Computed values

Within r2SCAN, SrCu2CdF8 [I-4] is found to have a volume of 13.3 Å³ per atom.

Within r2SCAN+U, triclinic Cl11 K1 Ti4 [P1] is found to have an electron effective mass mn* (density of states) of 2.3 m0, a conduction-band effective DOS at 300 K of 8.9e+19 per cm³, an energy offset of the next same-spin conduction band of 0.29 eV, a spin splitting between the conduction band edges of 0.26 eV, a hole effective mass of 3.1 m0 and a hole density-of-states effective mass of 4.4 m0.

Within r2SCAN, La3Pd8Zn3 [C2/m] is found to have a colour parameter L* of 76, a CIELAB red-green coordinate a* of 1, a CIELAB b* (+ yellow, − blue) of 1 and a chroma in the CIE L*a*b* colour space of 2.

A15 Nb3Sn was studied in r2SCAN, where its mean Nb Bader volume equals 17.4 Å^3 and its mean Sn Bader volume equals 22.3 Å^3.

monoclinic Ag2 O7 Pu2 [C2/m] was studied in r2SCAN+U, where its largest sphere-integrated spin magnetic moment equals 2.53 Bohr magnetons and its total energy of the lowest non-AM ordering minus that of the lowest AM ordering equals -7.6 meV per magnetic atom.

Within r2SCAN+U shifted to the HSE06 gap, monoclinic Fe2 Li1 O10 P3 [P21/m] is found to have an energy at which direct absorption first reaches 1 per micrometre of 4.34 eV, a computed onset energy in excess of the band gap Eg of 0.32 eV, an energy at which direct absorption first reaches 10 per micrometre of 7.30 eV, a direct optical absorption coefficient α at λ = 589 nm of 0.00 per μm and an ideal PCE at 0.5 μm absorber thickness (direct transitions only) of 0.0 %.

Within r2SCAN, trigonal As1 N1 O1 Pa2 [P3m1] is found to have a mean Pa Bader volume of 18.9 Å^3, a mean As Bader volume of 26.7 Å^3, a mean O Bader volume of 11.3 Å^3 and a mean N Bader volume of 13.4 Å^3.

orthorhombic Ba2 Rh5 Si4 [Fmmm] was studied in r2SCAN, where its imaginary part of the dielectric constant due to interband transitions at 3 eV equals 8.7 and its imaginary part of the dielectric constant due to interband transitions at 5 eV equals 6.3.

Within r2SCAN, Nb3Cr8Al [R3m] is found to have a reflectance at a wavelength of 450 nm of 62 %, a reflectance at a wavelength of 550 nm of 64 %, a reflectance at a wavelength of 633 nm of 64 % and a reflectance at a wavelength of 650 nm of 64 %.

cubic Al1 Fe1 Ir1 Rh1 [F-43m] was studied in r2SCAN, where its imaginary part of the dielectric constant due to interband transitions at 0.5 eV equals 20, its imaginary part of the dielectric constant due to interband transitions at 0.75 eV equals 16, its imaginary part of the dielectric constant due to interband transitions at 1 eV equals 14, its imaginary part of the dielectric constant due to interband transitions at 1.25 eV equals 14, its imaginary part of the dielectric constant due to interband transitions at 1.5 eV equals 15 and its imaginary part of the dielectric constant due to interband transitions at 2 eV equals 27.

Within r2SCAN+rVV10, monoclinic Sb1 Te5 Y6 [C2/m] is found to have a N(EF) including spin-orbit coupling of 0.50 per eV per atom.

tetragonal Ba2 Co1 N1 Pd1 [P4/mmm] was studied in r2SCAN, where its Bader partial charge averaged over Ba sites equals 1.23 e, its Bader partial charge averaged over Co sites equals 0.22 e, its Bader partial charge averaged over Pd sites equals -1.16 e and its Bader partial charge averaged over N sites equals -1.51 e.

Y3Rh2 [R-3] was studied in r2SCAN, where its mean Y Bader volume equals 17.9 Å^3 and its mean Rh Bader volume equals 31.5 Å^3.

Within r2SCAN+U, Ni3(PO4)(P2O7) [P21/c] is found to have a computed minimum vertical gap between the valence and conduction bands of 0.33 eV.

The 155Gd Mössbauer spectrum of monoclinic Ce2 Gd1 Ru2 [C2/c] was studied in r2SCAN, where its Gd Mössbauer isomer shift with respect to a source in SmPd3 equals 0.16 mm/s, its nuclear quadrupole coupling constant of gadolinium equals 4.65 mm/s, its zz component of the Gd electric-field-gradient tensor in its principal axis system equals 10.6 ×10²¹ V/m² and its EFG asymmetry parameter η at the Gd site equals 0.15.

rhombohedral Fe9 Nb1 Ti2 [R-3m] was studied in r2SCAN, where its density of electronic states at εF equals 0.56 per eV per atom.

Within r2SCAN, tetragonal Ag1 F4 Sr1 [I41/a] is found to have a mh* (ab plane) of 13 m0.

orthorhombic Al2 Fe1 [Pnma] was studied in r2SCAN, where its largest sphere-integrated spin magnetic moment equals 1.79 Bohr magnetons and its total energy of the lowest non-AM ordering minus that of the lowest AM ordering equals -68 meV per magnetic atom.

Within r2SCAN, monoclinic Al1 F5 Sr1 [P21/c] is found to have a convex hull distance ΔE_hull of 0.0 meV per atom, an energy of cohesion of 5.45 eV atom⁻¹ and a crystal density of 3.93 g/cm³.

tetragonal Ge2 Sc1 Y2 [P4/mbm] was studied in r2SCAN, where its crystal density equals 5.33 g/cm³.

monoclinic Ba3 Mg7 Pt4 [C2/m] was studied in r2SCAN, where its mean Ba Bader volume equals 27.2 Å^3, its mean Mg Bader volume equals 10.5 Å^3 and its mean Pt Bader volume equals 46.5 Å^3.

tetragonal Al2 Mg1 [I41/amd] was studied in r2SCAN, where its incompressibility equals 68 GPa.

tetragonal Al3 La2 Mg1 Zn4 [P-4m2] was studied in r2SCAN (remark: metallic, and in good metals electrons carry most of the heat), where its Pugh's ratio B/G equals 1.49, its longitudinal sound velocity equals 5.07 km s⁻¹, its sound velocity vT (shear mode) equals 3.02 km s⁻¹, its mean sound speed equals 3.34 km s⁻¹, its Debye temperature (ΘD) equals 362 K and its κph,min equals 0.82 W/(m·K).

hexagonal Al3 Ca3 Ge2 Pt1 [P-62m] was studied in r2SCAN, where its NN Pt–Al separation equals 2.70 Å, its NN Al–Ge separation equals 2.75 Å and its NN Ca–Pt separation equals 2.96 Å.